Simulation summary

crystal & space group & method & remark & energy of formation [eV per atom] \\
\hline
Ta3NbC2 & C2/m, No. 12 & LDA & doubtful: it includes the strain energy of another functional's geometry & -0.60 \\
CdBeSi2P4 & Ama2, No. 40 & r2SCAN+rVV10 & doubtful: it includes the strain energy of another functional's geometry & -0.20 \\
Nb3B2 & P4/mbm, No. 127 & SCAN & doubtful: it includes the strain energy of another functional's geometry & -0.64 \\
W3MoZr6 & Amm2, No. 38 & HSE06 & doubtful: it includes the strain energy of another functional's geometry & 0.24 \\
Mn5CrTi6 & Cmmm, No. 65 & PET-OMat-S (machine-learned potential) & - & -0.22 \\
AlSc2Ca2Se6 & C2/m, No. 12 & SG4 & - & -1.56 \\
LaPd2Ga & R-3m & r2SCAN+SOC & doubtful: it includes the strain energy of another functional's geometry & -0.87 \\
Zn2AgY3 & P4/mmm, No. 123 & PET-OMat-S (machine-learned potential) & - & -0.37 \\